{"formula": "Sr2PdO4", "sg": "Pbam, #55", "xc": "HISS+SOC", "electron effective mass m* [m₀]": 1.39}
{"formula": "InAl3AsSb3(0 1 0) surface", "sg": "Cm, #8", "case": "10.8-Å-thick slab", "xc": "LDA", "electron affinity [eV]": 4.38}